First-principles data

DFT-HSE06 predicts that hexagonal KBrF₂ [No. 194] (at the lattice parameters of RbBrF₂) has a lowest q = 0 optical phonon frequency ν_opt (minus sign if imaginary) of 20.64 cm-1.

DFT-r2SCAN predicts that monoclinic ordered In₀.₂Ga₀.₆Al₀.₂As₀.₄Sb₀.₆ [No. 8] (under 3 GPa pressure) has a lowest q = 0 optical phonon frequency ν_opt (minus sign if imaginary) of 38.47 cm-1.

DFT-PBEsol gives monoclinic Cu₃HgO₂ [No. 3] a lowest q = 0 optical phonon frequency ν_opt (minus sign if imaginary) of 32.15 cm-1.

r²SCAN+D3(BJ) gives LuHAt2 [P63/mmc] a lowest q = 0 optical phonon frequency ν_opt (minus sign if imaginary) of 10.99 cm-1.

LC-ωPBE predicts that beta-MoZnO₄ (+3% axial strain along [001] at fixed cross-section) has a lowest q = 0 optical phonon frequency ν_opt (minus sign if imaginary) of 67.86 cm-1.

DFT-r2SCAN predicts that L10 PtV (+2% equibiaxial strain in (001), other strain components zero) has a lowest q = 0 optical phonon frequency ν_opt (minus sign if imaginary) of 157.2 cm-1.

rVV10+SOC predicts that Zr3S2Se4 [P-3m1] (-2% biaxial strain in the (0001) plane) has a lowest q = 0 optical phonon frequency ν_opt (minus sign if imaginary) of 21.96 cm-1.

DFT-HSE06 predicts that Y2Se3 [C2/m] (-1.5% biaxial strain in the (001) plane) has a lowest q = 0 optical phonon frequency ν_opt (minus sign if imaginary) of 77.29 cm-1.

PET-OMat-S (machine-learned potential) gives tetragonal In₂Au₂La [No. 139] a lowest q = 0 optical phonon frequency ν_opt (minus sign if imaginary) of 32.65 cm-1.

PBEsol+D3(BJ)-ATM predicts that CaSnF6 [Fm-3m] has a lowest q = 0 optical phonon frequency ν_opt (minus sign if imaginary) of -33.97 cm-1, an average electronic part of the relative permittivity of 1.934, an isotropically averaged refractive index n(λ → ∞) of 1.391 and a birefringence Δn (ne − no) of 0.000.

DFT-r2SCAN gives CuO [P42/mmc] (-2.4% uniaxial strain along [100]) a lowest q = 0 optical phonon frequency ν_opt (minus sign if imaginary) of 173.2 cm-1.

DFT-PBEsol gives tetragonal TiTaSi [No. 139] a lowest q = 0 optical phonon frequency ν_opt (minus sign if imaginary) of 101.3 cm-1.

MACE-MPA-0 (machine-learned potential) gives La2Rh4NiPdB2 [I4/mmm] a lowest q = 0 optical phonon frequency ν_opt (minus sign if imaginary) of 33.98 cm-1.

vdW-DF2 predicts that C49 TiSi₂ [No. 63] has a lowest q = 0 optical phonon frequency ν_opt (minus sign if imaginary) of 160.9 cm-1.

r²SCAN+D4 gives orthorhombic RbO₂Cl [No. 63] (under biaxial strain of -1% in the (001) plane) a lowest q = 0 optical phonon frequency ν_opt (minus sign if imaginary) of 28.37 cm-1, an average electronic part of the relative permittivity of 2.508 and an isotropically averaged refractive index n(λ → ∞) of 1.584.

PET-OMat-S (machine-learned potential) gives rhombohedral In₂LaCsBr₆ [No. 146] a lowest q = 0 optical phonon frequency ν_opt (minus sign if imaginary) of 27.17 cm-1.

DFT-PBEsol gives Y3Ru2Au [P4/mmm] (+1.5% uniaxial strain along [100]) a lowest q = 0 optical phonon frequency ν_opt (minus sign if imaginary) of 58.23 cm-1.

DFT-r2SCAN gives rhombohedral SnPb₄STe₄ [No. 166] (under biaxial strain of +2% in the (101̄0) plane) a lowest q = 0 optical phonon frequency ν_opt (minus sign if imaginary) of -46.49 cm-1.

DFT-PBEsol predicts that cubic double perovskite NbAlSr₂O₆ (under biaxial strain of +1% in the (001) plane) has a lowest q = 0 optical phonon frequency ν_opt (minus sign if imaginary) of -43.22 cm-1.

PET-OMAD-S (machine-learned potential) gives MgZr3N [Pmmm] a lowest q = 0 optical phonon frequency ν_opt (minus sign if imaginary) of 134.5 cm-1.

DFT-r2SCAN gives cubic K₃SH [No. 221] a lowest q = 0 optical phonon frequency ν_opt (minus sign if imaginary) of 35.41 cm-1.

DFT-r2SCAN gives tetragonal ordered Ge₀.₅Si₂Sn₀.₅C₂ [No. 82] (uniaxial [001] strain of +0.75%) a lowest q = 0 optical phonon frequency ν_opt (minus sign if imaginary) of 178.3 cm-1, an orientation-averaged phonon thermal conductivity at 300 K of 76.49 W/mK, a lattice contribution to the thermal conductivity normal to the c axis at 300 K of 76.85 W/mK, a lattice thermal conductivity parallel to c (300 K) of 75.75 W/mK and an average κL at 300 K (isotopically pure) of 85.59 W/mK.

DFT-PBEsol gives trigonal Al₂Fe₇ [No. 164] (under biaxial strain of +2.4% in the (0001) plane) a lowest q = 0 optical phonon frequency ν_opt (minus sign if imaginary) of 119.7 cm-1.

PBEsol+D3(BJ) gives tetragonal KMg₄SbBi₂ [No. 123] a lowest q = 0 optical phonon frequency ν_opt (minus sign if imaginary) of 44.47 cm-1.

DFT-PBEsol gives TaW5 [Cmmm] a lowest q = 0 optical phonon frequency ν_opt (minus sign if imaginary) of 149.3 cm-1.

PET-OMat-S (machine-learned potential) gives tetragonal WTa₂HfO₁₀ [No. 75] (at the lattice parameters of HfV₂WO₁₀) a lowest q = 0 optical phonon frequency ν_opt (minus sign if imaginary) of 58.94 cm-1.

DFT-r2SCAN gives cubic ordered InAs₀.₂₅P₀.₇₅ [No. 221] (uniaxial [110] strain of -1%) a lowest q = 0 optical phonon frequency ν_opt (minus sign if imaginary) of 45.73 cm-1.

PET-OMat-S (machine-learned potential) predicts that In4Ga2N5As [P3m1] has a lowest q = 0 optical phonon frequency ν_opt (minus sign if imaginary) of 34.26 cm-1.

MEAM (force field) gives rhombohedral NiPt [No. 166] (under biaxial strain of +0.5% in the (112̄0) plane) a lowest q = 0 optical phonon frequency ν_opt (minus sign if imaginary) of 134.9 cm-1.

rVV10 gives BF2 [P21/c] (at 1 GPa) a lowest q = 0 optical phonon frequency ν_opt (minus sign if imaginary) of 41.88 cm-1.

DFT-PBEsol predicts that rutile HfO₂ (under biaxial strain of +1% in the (001) plane) has a lowest q = 0 optical phonon frequency ν_opt (minus sign if imaginary) of 96.97 cm-1, an orientation-averaged phonon thermal conductivity at 300 K of 23.92 W/mK, a lattice contribution to the thermal conductivity normal to the c axis at 300 K of 19.78 W/mK, a lattice thermal conductivity parallel to c (300 K) of 32.20 W/mK and an average κL at 300 K (isotopically pure) of 24.06 W/mK. Experimentally, unstrained HfO2 (phase not stated) has a thermal conductivity of 1.14 W/(m K) (298 to 698 K).

PET-OMAD-S (machine-learned potential) predicts that tetragonal Y₂NBi [No. 129] (under biaxial strain of -2% in the (110) plane) has a lowest q = 0 optical phonon frequency ν_opt (minus sign if imaginary) of 50.76 cm-1.